First-principles data

1. single silicon adatom on the silicon/titanium-terminated (010) face of FeB-structured TiSi, ideal cut: DFT (PBEsol) (remark: not checked against measurements; this ideal face wouldn't be stable in equilibrium) effective formation energy (against the bulk, stoichiometric crystal at 300 °C) -0.40 eV
2. atomic Si adsorbed on the Ni/Si-terminated (010) facet of NiSi (structure type MnP), ideal cut: DFT (PBEsol) (remark: not checked against measurements; its lowest form is Si on Ni's site plus Ni adatom; this ideal face wouldn't be stable in equilibrium) effective formation energy (against the bulk, stoichiometric crystal at 300 °C) -0.19 eV
3. Si surface vacancy on Fe2P-structured Pd2Si(10-10) with mixed Pd–Si termination, ideal cut, lowest-energy termination: RPBE (remark: not checked against measurements; the crystal distorts easily, so it may depend on the cell) effective formation energy (against the bulk, stoichiometric crystal at 300 °C) 0.42 eV
4. Ni2Si (Pnma), V_Ni-V_Si divacancy: RPBE (remark: the same calculation in r2SCAN missed its lab check on diffusion in compounds) effective formation energy (stoichiometric crystal at 300 °C) 1.59 eV
5. Si adatom on the Hf-terminated Hf2Si(110) surface (CuAl2 structure), top atoms shifted to the lowest form found in the cut's own cell: RPBE (remark: not checked against measurements; this form of the face wouldn't be stable in equilibrium) effective formation energy (against the bulk, stoichiometric crystal at 300 °C) 0.19 eV
6. OsSi (Pm-3m), Os–vacancy pair on the Si sublattice: DFT (r2SCAN) (remark: this method missed its lab check on diffusion in compounds; uses lower magnetic states in which it wasn't relaxed) effective formation energy (stoichiometric crystal at 300 °C) 4.91 eV
7. Al8Mo3 (C2/m), molybdenum-site vacancy, cell with β = 101°: DFT (r2SCAN) (remark: this method missed its lab check on diffusion in compounds; uses lower magnetic states in which it wasn't relaxed) effective formation energy (stoichiometric crystal at 300 °C) 1.87 eV
8. TiSi2 (Cmcm), Ti vacancy: DFT (r2SCAN) (remark: this method missed its lab check on diffusion in compounds) effective formation energy (stoichiometric crystal at 300 °C) 0.90 eV
9. Al2Sc (Fd-3m), aluminum-site vacancy: DFT (r2SCAN) (remark: this method missed its lab check on diffusion in compounds) effective formation energy (stoichiometric crystal at 300 °C) 1.61 eV
10. missing aluminum atom on the D022 Al3Hf(112) surface terminated by aluminum, top atoms shifted to the lowest form found in the cut's own cell: DFT (PBEsol) (remark: not checked against measurements; its lowest form is Hf vacancy plus Hf on Al's site) effective formation energy (against the bulk, stoichiometric crystal at 300 °C) 0.99 eV
11. Al2Ti (Cmmm), interstitial Al, with the a axis shorter than b: RPBE (remark: not checked against measurements) effective formation energy (stoichiometric crystal at 300 °C) 3.60 eV
12. Al3Ni (Pnma), aluminum-site vacancy: RPBE (remark: the same calculation in r2SCAN missed its lab check on diffusion in compounds) effective formation energy (stoichiometric crystal at 300 °C) 1.35 eV
13. Pd2Al3 (P-3m1), aluminum-site vacancy: RPBE (remark: the same calculation in r2SCAN missed its lab check on diffusion in compounds) effective formation energy (stoichiometric crystal at 300 °C) 1.69 eV
14. Al adatom on Al/Ta-terminated D022 Al3Ta(112), ideal cut: DFT (PBEsol) (remark: not checked against measurements; uses lower magnetic states in which it wasn't relaxed) effective formation energy (against the bulk, stoichiometric crystal at 300 °C) 0.65 eV
15. Al adatom on Al/Nb-terminated D022 Al3Nb(112), ideal cut: DFT (PBEsol) (remark: not checked against measurements; uses lower magnetic states in which it wasn't relaxed) effective formation energy (against the bulk, stoichiometric crystal at 300 °C) 0.81 eV
16. the Rh adatom on Rh-terminated Pnma Rh2Si(100), ideal cut, lowest-energy termination: RPBE (remark: not checked against measurements) effective formation energy (against the bulk, stoichiometric crystal at 300 °C) 0.42 eV
17. Al3Zr (I4/mmm), zirconium interstitial, D023 structure: DFT (r2SCAN) (remark: not checked against measurements; its lowest form is Zr on Al's site plus Al interstitial) effective formation energy (stoichiometric crystal at 300 °C) 3.68 eV, binding energy (positive if they attract) (Zr on Al's site and Al interstitial) 0.23 eV
18. V_Li at the Al/Li-terminated L1_2 Al3Li(111) surface, top atoms shifted to the lowest form found in the cut's own cell: RPBE (remark: not checked against measurements; its lowest form is Al vacancy plus Al on Li's site; this form of the face wouldn't be stable in equilibrium) effective formation energy (against the bulk, stoichiometric crystal at 300 °C) 0.55 eV
19. CoSi2 (Fm-3m), Si–vacancy pair on the Co sublattice: RPBE (remark: the same calculation in r2SCAN missed its lab check on diffusion in compounds) effective formation energy (stoichiometric crystal at 300 °C) 1.42 eV
20. Zr2Si (I4/mcm), Zr–vacancy pair on the Si sublattice: DFT (r2SCAN) (remark: this method missed its lab check on diffusion in compounds) effective formation energy (stoichiometric crystal at 300 °C) 5.37 eV
21. Ni2Al3 (P-3m1), nickel interstitial: DFT (r2SCAN) (remark: not checked against measurements) effective formation energy (stoichiometric crystal at 300 °C) 0.57 eV
22. Pt vacancy on Si-terminated I4/mmm Pt2Si(001), ideal cut, lowest-energy termination: DFT (PBEsol) (remark: not checked against measurements; this ideal face wouldn't be stable in equilibrium) effective formation energy (against the bulk, stoichiometric crystal at 300 °C) 1.05 eV
23. Al2Y (Fd-3m), aluminum-site vacancy: DFT (PBEsol) (remark: the same calculation in r2SCAN missed its lab check on diffusion in compounds) effective formation energy (stoichiometric crystal at 300 °C) 1.65 eV
24. Ru vacancy on the Si-terminated (111) surface of CsCl-type RuSi, ideal cut, lowest-energy termination: RPBE (remark: not checked against measurements; this ideal face wouldn't be stable in equilibrium) effective formation energy (against the bulk, stoichiometric crystal at 300 °C) 0.42 eV